We ran PBE0-D3(BJ) on r²SCAN+rVV10 geometries on the reaction Si-C + CH3OH → Si-OCH3 + H-C of one molecule with one Si-C bond in H-free a-SiO_xC_y with 9 at.% C (cell composition Si₄₂C₁₀O₆₄) (r(Si–C) = 1.97 Å, one bond chosen for a low product energy, attacked SiO_3C_1, leaving CSi_4, angles to the bond 100°, 110°, 111°) (remark: the glass is a bond-switching model) and found that its calculated Γ-point band gap of the cell before the molecule is introduced is 6.84 eV, its calculated Γ–Γ gap of the periodic cell at the reactant-complex geometry is 6.68 eV and its calculated product-state energy gap of the cell at the Gamma point is 6.72 eV.